Cu2PdSn (space group P21/m) by r²SCAN -> cell parameter a 4.799 Å, unit-cell parameter b 4.450 Å, unit-cell parameter c 5.535 Å, density 9.899 g/cm³, average nearest-neighbor distance 2.621 Å, lattice angle β of the conventional cell 91.27 degrees
LaHg$_{2}$ (space group P6/mmm) by r²SCAN -> cell parameter a 5.016 Å, unit-cell parameter c 3.674 Å, density 11.20 g/cm³, average nearest-neighbor distance 3.074 Å, shortest bond length from La to its first coordination sphere 3.430 Å, longest La bond length in the first coordination shell 3.674 Å; vs experiment: a = 4.958, c = 3.64 Å (AlB2 type)
MgCdCl4, sheet, +2% uniaxial strain in its plane, at right angles to a shortest lattice vector by PBEsol -> cell parameter a 6.390 Å, unit-cell parameter b 7.605 Å, average nearest-neighbor distance 2.528 Å, distance between the outermost atomic planes 2.813 Å, shortest bond length from Cd to its first coordination sphere 2.603 Å, longest Cd bond length in the first coordination shell 2.646 Å
CsKBr$_{2}$ (space group P$\bar{3}$m1), +0.75% biaxial strain parallel to (0001) by PBEsol -> cell parameter a 4.760 Å, unit-cell parameter c 8.354 Å, density 3.361 g/cm³, average nearest-neighbor distance 3.396 Å, shortest bond length from K to its first coordination sphere 3.337 Å, longest K bond length in the first coordination shell 3.337 Å
Ba$_{2}$ZrTiO$_{6}$ (space group Pmm2), space group Pmm2 prior to optimization by PBEsol -> cell parameter a 4.094 Å, unit-cell parameter b 8.102 Å, unit-cell parameter c 4.148 Å, density 6.152 g/cm³, average nearest-neighbor distance 2.138 Å, shortest Ti nearest-neighbor distance 1.830 Å
TaNb5P6 (space group Imm2), -1.2% biaxial strain in the (010) plane by PBE -> cell parameter a 3.300 Å, unit-cell parameter b 10.14 Å, unit-cell parameter c 11.28 Å, density 7.311 g/cm³, average nearest-neighbor distance 2.526 Å, shortest bond length from Ta to its first coordination sphere 2.532 Å
PtNiGeSi (space group Pmc21), +1% uniaxial strain along [001] by PBEsol -> cell parameter a 3.494 Å, unit-cell parameter b 5.891 Å, unit-cell parameter c 5.470 Å, density 10.46 g/cm³, average nearest-neighbor distance 2.342 Å, shortest bond length from Pt to its first coordination sphere 2.360 Å
InFe3O6 (space group R3), +1% biaxial strain in the (0001) plane by PBEsol -> cell parameter a 5.187 Å, unit-cell parameter c 13.69 Å, density 5.910 g/cm³, average nearest-neighbor distance 1.958 Å, shortest bond length from O to its first coordination sphere 1.936 Å, longest O bond length in the first coordination shell 2.270 Å
PbBi5 (space group P-62m), at 1.5 GPa by PBEsol -> cell parameter a 6.050 Å, unit-cell parameter c 5.558 Å, density 11.80 g/cm³, average nearest-neighbor distance 3.432 Å, shortest bond length from Pb to its first coordination sphere 3.441 Å, longest Pb bond length in the first coordination shell 3.493 Å
Ge3SiC (space group R3m), -2% uniaxial strain along [0001] by PBEsol -> cell parameter a 3.688 Å, unit-cell parameter c 44.71 Å, density 4.880 g/cm³, average nearest-neighbor distance 2.153 Å, shortest bond length from Ge to its first coordination sphere 1.967 Å, longest Ge bond length in the first coordination shell 2.411 Å
YTiZr$_{2}$ (space group P3m1), -1% biaxial strain parallel to (0001) by PBE -> cell parameter a 3.225 Å, unit-cell parameter c 31.22 Å, density 5.655 g/cm³, average nearest-neighbor distance 3.072 Å, shortest bond length from Zr to its first coordination sphere 2.982 Å, longest Zr bond length in the first coordination shell 3.446 Å
Na$_{2}$PF (space group P$\bar{6}$m2), pressurized to 5 GPa by PBEsol -> cell parameter a 3.879 Å, unit-cell parameter c 10.34 Å, density 2.364 g/cm³, average nearest-neighbor distance 2.396 Å, mean radius of the first coordination shell around the phosphorus site 2.092 Å
Zr$_{2}$NbV$_{2}$Re (space group C2/m), +3% biaxial strain parallel to (010) by PBEsol -> cell parameter a 9.232 Å, unit-cell parameter b 5.080 Å, unit-cell parameter c 5.411 Å, density 8.912 g/cm³, average nearest-neighbor distance 2.744 Å, shortest bond length from Re to its first coordination sphere 2.634 Å
HfV$_{2}$C$_{2}$Si (space group P3m1) by PBE -> cell parameter a 3.100 Å, unit-cell parameter c 8.781 Å, density 7.555 g/cm³, average nearest-neighbor distance 2.192 Å, shortest bond length from C to its first coordination sphere 2.021 Å, longest C bond length in the first coordination shell 2.197 Å
NiCo$_{3}$Si$_{8}$ (space group Cmmm), +1.6% biaxial strain parallel to (010) by PBE -> cell parameter a 7.705 Å, unit-cell parameter b 10.55 Å, unit-cell parameter c 3.857 Å, density 4.875 g/cm³, average nearest-neighbor distance 2.323 Å, shortest bond length from Co to its first coordination sphere 2.317 Å
Ho$_{2}$Co$_{6}$As$_{5}$ (space group I4/mmm) by PBE -> cell parameter a 3.937 Å, unit-cell parameter c 25.35 Å